Calculated properties

M11-L predicts that Sr4Te3Se5 [P1] has a theoretical bandgap energy of 0.98 eV.